| Crystal | Space group | Case | measured | Functional | Remark | Result |
|---|---|---|---|---|---|---|
| TbThNi2 | Amm2 | - | - | r2SCAN | - | enthalpy of formation -0.42 eV per atom |
| AlB2-type CrB2 | P6/mmm | - | formation enthalpy = -30 kcal/mol (298 K) | PBEsol | - | enthalpy of formation -0.38 eV per atom |
| Zr4CdCa23O32 | Cmmm | - | - | r2SCAN0 | - | net magnetization 0.00 μB per atom |
| AlIn2Sb3 | I-4m2 | anion: Sb | - | r2SCAN+rVV10 | - | ΔE_hydrolysis (to SbH3) -1.80 eV per H₂O |
| Al2Cr5C3 | R-3m | (01-12) surface plane | - | the study of adsorption in BEEF-vdW (on RPBE's structures) | - | Bayesian error estimate σ for the adsorption energy of hydrogen (BEEF-vdW) 0.13 eV |
| potassium tritelluride (K2Te3) | Pnma | (101) surface plane | - | r2SCAN+rVV10 | - | surface energy per unit area 0.27 J/m2 |
| Nd2CaTe4 | I-42d | - | - | HSE06 | 4f levels left out | computed bandgap 1.70 eV |
| BaGaBi2 | Cccm | - | - | HSE06 with spin-orbit coupling | - | HSE06 band gap reduction due to spin-orbit coupling 0.00 eV |
| CuLaBaS3 | Cmcm | (130) surface plane | - | r2SCAN | - | IP 3.99 eV |
| PbGeB2O6 | R-3 | - | - | r2SCAN | - | enthalpy of formation -2.11 eV per atom |
| MgCu2SiSe3S | Cm | - | - | r2SCANh | - | net magnetization 0.00 μB per atom |
| SmKTe2 | R-3m | - | - | HSE06 | 4f levels left out | computed bandgap 1.86 eV |
| SnGa3Ba | I4mm | - | - | r2SCAN+rVV10 | - | modulus of elasticity in shear 25 GPa; E 66 GPa |
| Pd5SbSe | P4/mmm | - | - | r2SCAN | - | modulus of elasticity in shear 27 GPa; E 76 GPa |
| Re2TaTi | Fm-3m | (311) surface plane | - | r2SCAN | - | vacuum work function 3.96 eV |
| nickel antimonate (NiSb2O6) | P42/mnm | - | - | r2SCAN+U | - | enthalpy of formation -1.62 eV per atom |
| Pt2Mo-type MoNi2 | Immm | - | - | r2SCAN | - | ρ_calc 9.83 g/cm3; energy relative to competing phases 7 meV atom⁻¹; cohesive energy 5.00 eV per atom; electronic DOS g(EF) 0.69 per eV per atom |
| InSc3Cs4P8S28 | C2 | - | - | HSEsol | - | computed bandgap 3.20 eV |
| TlZr3O | Cmcm | (130) surface plane | - | r2SCAN | - | vacuum work function 3.75 eV |
| Cu2AgSbTe4 | I-42m | N in an interstitial position (N_i) | - | r2SCAN+rVV10 | with the framework broken | binding energy (BE) of one additional N atom -2.34 eV |
| Nb2Hf2C3 | R-3m | - | - | PBEsol | - | modulus of elasticity in shear 137 GPa; E 345 GPa |
| A15 AlMo3 | - | - | - | r2SCAN | - | energy cost of the most favourable interchange of two atoms of different species 2.48 eV |
| Cd5Se4S | P3m1 | Sb-on-S substitution (Sb_S) | - | the study of a defect (r2SCAN+rVV10, against HSE06's band edges, with one trapped carrier's self-interaction removed) | - | defect formation energy at mid-gap under the most favorable growth conditions 1.15 eV |
| W2CuLaO8 | P-1 | - | - | HSE06 | - | computed direct band gap 2.98 eV; ρ_calc 7.05 g/cm3; energy relative to competing phases 10 meV atom⁻¹ |